* Hf2GaC in R-3m: GGA-PBEsol minimum optical phonon frequency ω_min at the Γ point (imaginary modes negative) 117.8 cm⁻¹, phonon-limited basal-plane resistivity at room temperature 12.03 micro-ohm cm, c-axis ρe-ph at room temperature 41.76 micro-ohm cm, λe-ph 0.275, electron mean free path λ (300 K) 11.04 nm
* Cd2Zn3S4Se in I-4m2: PBE0 minimum optical phonon frequency ω_min at the Γ point (imaginary modes negative) 38.67 cm⁻¹